{"compound": "clean m-ZrO2(-111)", "system": "surface Zr atom (bonded to 5 O, and to C of the adsorbate; 0.9 Å below the adsorbate-free surface's top heavy atom) beside the adsorbed product of the step ZnEt* → Zn* + Et* (earlier: ZnEt2 dissociates at its bond to Et), adsorbed at a surface density of 0.75 × 10¹⁴ per cm²", "method": "HSE06 ΔSCF on r²SCAN+rVV10 geometries", "remark": "its lab check passed, but had no case like this; the product may have lower forms; less sure for a transition metal in a compound", "Zr 3d5/2 binding energy shift relative to the substrate peak [eV]": -0.05}